First-principles data

Task: estimate the GGA-PBE result for clinopyroxene LiCrGe2O6 [P21/c, no. 14].
Answer: ΔEf -1.79 eV per atom

Experimentally, AlP (F-43m) has a formation enthalpy of -166.5 kJ/mol, or -0.8628 eV/atom (single crystal, 298 K).
Q: What does B3LYP give for zinc-blende AlP [F-43m]?
A: The ΔEf is -0.96 eV per atom.